{"formula": "3C-SiC", "sg": "F-43m, no. 216", "case": "aluminum–vacancy complex (Al_{Si}–V_{C}), 3C polytype, charge 0, spin 1/2, about Cs symmetry, nucleus: Si with 4 C at 1.87 to 1.89 Å, 3.02 Å from the atom with the most spin, mean of 2 alike", "xc": "HSE06 hybrid DFT", "remark": "the isotropic part lacks core polarization", "²⁹Si a_iso [MHz]": -23.9, "silicon-29 dipolar hyperfine coupling constant (A∥ − A_iso)/2 [MHz]": -2.29}